DFT results

crystal & space group & system & functional & result \\
\hline
SrPt3Si2 & P63/mmc & - & DFT (r2SCAN) & lattice constant a 4.189 Å; lattice constant c 14.66 Å \\
TiPd12Sn3 & P4/mmm & Sb substituting for Sn (Sb_{Sn}) (site 2 of 2), 1 out of 6 & DFT (r2SCAN) & lattice constant a 3.977 Å; lattice constant c 15.90 Å; mean distance from the doped site to its 12 nearest neighbours 2.835 Å; change in volume per atom 0.137 % \\